magnesium zinc oxide Mg₂Zn₅O₇ [Cm], biaxially strained by +2.4% in the (001) plane | rigid-ion Morse (force field) | volume: 12.1 Å^3/atom
ordered MoGe₀.₅Si₁.₅ [Amm2], +1.6% [100] uniaxial strain | TPSS | density of electronic states g(E) within roughly 0.2 eV on either side of the Fermi level: 0.085 states/eV per atom
HfCo6Ge4Si2 [P-6m2] | DFT (PBEsol) | volume: 12.4 Å^3/atom
NaLiNb2O6 [R32] | MACE-MPA-0 (machine-learned potential) | softest optical mode frequency at q = 0 (negative if unstable): -204.0 cm⁻¹
silver indium sulfide AgInS₂ [R3̄m] | MACE-MPA-0 (machine-learned potential) (remark: without LO-TO splitting) | top zone-centre optical mode: 246 cm⁻¹
lithium indium oxide LiInO₂ [I4₁/amd], -2% [001] uniaxial strain | DFT (PBE) | total energy per atom referenced to zero strain: 0.922 meV atom⁻¹ | uniaxial tensile stress (negative in compression): -1.319 GPa
Cs2BrCl [P4/mmm] | GW (G0W0 from LDA) | calculated energy band gap: 7.02 eV
cubic F₆MnRb₂, biaxially strained by +0.8% in the (111) plane | AM05 | maximum local spin moment: 2.628 Bohr magnetons | total energy per atom referenced to zero strain: 0.141 meV atom⁻¹ | mean in-plane normal stress in the tension-positive convention: 0.152 GPa